First-principles data

DFT (r2SCAN) run on Ir5WTa4 (P4/mmm, tetragonal) finished: colour CIELAB (L*) = 77, colour CIELAB (a*) = -2, colour CIELAB (b*) = -6, colour CIELAB (C*) = 6
DFT (r2SCAN) run on In3La10As3 (P-62m, hexagonal) finished: electrons outside the atoms per formula unit = 0.31
DFT (r2SCAN) run on AlCu5Zr2 (Pbam, orthorhombic) finished: computed band gap = 0.00 eV
DFT (r2SCAN) run on Rh7Er4Sb6 (Im-3m, cubic) finished: interband ε2 (3 eV) = 12, interband ε2 (5 eV) = 9.1